Q: What does rev-vdW-DF2 give for SiH4 adsorbed on Si-terminated tetragonal WSi2(112) precovered with 4.8 CH3 per nm² (1.24 nm² cell)?
A: The d_Si–H of the adsorbed species is 1.49 Å.

Task: estimate the rev-vdW-DF2 result for SiH3Cl adsorbed on (100)-oriented CoSi with Co/Si termination after predeposition of 13.7 Si atoms/nm² (1.17 nm² cell).
Answer: d_Si–H of the adsorbed species 1.49 Å and d_Si–Cl of the adsorbed species 2.08 Å